Q: What does r2SCAN give for BaSr₂RuSb₂O₆ [P3m1] (+1% biaxial strain parallel to (0001))?
A: The density of states within about 0.4 eV of the Fermi energy is 0.305 states/eV per atom, the ΔE vs. the undeformed cell is 1.836 meV atom⁻¹ and the direction-averaged in-plane stress σip (positive for tension) is 1.968 GPa.

Q: What does HSE06 give for SrNb6O16 [Amm2]?
A: The E_form is -2.8 eV/atom.

Q: What does vdW-DF-cx give for CaAgTe₂ [P4/mmm]?
A: The E_form is -0.8 eV/atom.

Task: estimate the LDA result for Cu₂ZnGaTe₄ [Aem2].
Answer: density of states within about 0.4 eV of the Fermi energy 0.387 states/eV per atom

Task: estimate the PBEsol result for InGaO₃ [P6₁] (-3% [0001] uniaxial strain, lateral dimensions fixed).
Answer: ΔE vs. the undeformed cell 5.162 meV atom⁻¹ and σ_uniaxial (tensile > 0) -3.073 GPa

Q: What does LDA (VWN) give for AlB2-type PuB₂ [P6/mmm] (remark: not the ground state)?
A: The total magnetic moment per atom is 1.3 μB/atom.

Q: What does SevenNet-0 (machine-learned potential) give for Ti₆C₅Se [C2/m]?
A: The minimum optical phonon frequency ω_min at the Γ point (imaginary modes negative) is 142.2 cm^-1.

Task: estimate the MACE-MPA-0 (machine-learned potential) result for CrCo₂Ir₂ZnGa₂ [P4mm].
Answer: elastic constant C44 114.1 GPa, νH 0.322, longitudinal sound speed in the polycrystalline material 4.958 km s⁻¹, polycrystalline transverse sound velocity 2.542 km s⁻¹ and θD from the mean sound velocity 360.6 K